Computed values

compound; space group; system; functional; remark; result
bare Cu(111); -; "Cl atom (bonded to 3 Cu of the surface; one of 2 alike) of reacted GeCl2 (split into Ge (on Cu) and 2 × Cl (on Cu)), coverage 1.14 per nm²"; r2SCAN on r2SCAN+rVV10 geometries; other products may be lower; "net Bader charge of the chlorine atom in the ground state -0.53 e; QTAIM charge of Cl in the presence of the core hole, including the hole's charge -0.02 e; Bader electrons gained by the adsorbate upon core-hole creation (overestimates the charge transfer) 0.57"
Si(100)-(2×1), with one H on each dimer atom; -; reaction Si-H* + HfI4 → Si-HfI3* + HI (ligand exchange on a hydrogen-ended surface), 1.18 nm² cell; r2SCAN+rVV10; not checked against measurements; "activation barrier relative to the adsorbed state 1.72 eV; relative energy of the transition state (zero = separated reactants) 1.26 eV; reverse activation barrier measured from the adsorbed final state 0.33 eV; E_a,overall incl. desorption (largest energy increase from any state to a later one) 1.73 eV"
a-InGaZnO4 (low density, 4.75 g/cc); -; "In atom (neighbours O at 2.08, 2.20, 2.25 and 2.30 Å; nearest metal Ga at 2.91 Å; 2.83 Å from the defect) with the most spin in its sphere at an O vacancy holding one H (charge 0; as H on metal; the missing O was bonded to 1 In, 1 Ga and 1 Zn; nearest metals Zn at 1.7 Å, Ga at 1.9 Å, In at 2.8 Å, Ga at 3.2 Å and Zn at 3.7 Å)"; LAK on r2SCAN geometries; "not checked against measurements; a learned potential made the glass; it may ionize in a larger cell; the isotropic part lacks core polarization; this form is never the stable one in HSE06"; "isotropic ¹¹⁵In HFCC 4222 MHz; principal ¹¹⁵In hyperfine coupling constant of least magnitude 4151 MHz; ¹¹⁵In HFCC (intermediate-magnitude principal component) 4158 MHz; ¹¹⁵In hyperfine coupling tensor principal component (largest in magnitude) 4358 MHz"
bare α-quartz SiO2(0001), closed by siloxane bridges; -; "band of the antisymmetric C-H stretch of CH3 bonded to C (the higher in wavenumber of 2 such; one mode per cell) at the reacting site after the step Hf(NEtMe)4 → Hf(NEtMe)3* + NEtMe*, 1.4 nm² cell"; r2SCAN+rVV10; "not checked against measurements; the product may have lower forms"; IR intensity per cell with the field normal to the surface 2.5 km/mol
Sn-doped polar orthorhombic (Pca2_1) Hf0.5Zr0.5O2 with Sn on 6.25% of the cation sites and uncompensated vacancies on 1.56% of the O sites; -; fully relaxed Hf15Zr15Sn2O63 supercell, one special quasi-random structure; HSE06; not checked against measurements; "lattice parameter a 5.275 angstrom; b-axis lattice constant 5.037 angstrom; c 5.083 angstrom"
γ-InSe; R3m; S on Se's site, on the 3a site with 3 In neighbours at a mean 2.65 Å, with the pure elements as reservoirs; HSE06; not checked against measurements; "defect formation energy with E_F halfway between the VBM and CBM -0.03 eV; preferred defect charge q with the electron chemical potential at mid-gap 0.00 e; formation energy (charge 0, Fermi level at VBM) -0.03 eV"
gaseous Al(C2H5)2(CH3); -; -; ωB97X-D3(BJ); -; dipole moment μ 0.10 D
Al8Mo3; C2/m; Al on Mo's site, site of multiplicity 4 and symmetry m, cell with β = 101°; RPBE + dilute-defect thermodynamics; not checked against measurements; "apparent defect formation energy at 300 °C, stoichiometric composition 1.87 eV; effective formation energy at 300 °C with 0.2 at.% excess Al 0.00 eV; effective formation energy at 300 °C with 0.2 at.% excess Mo 3.46 eV"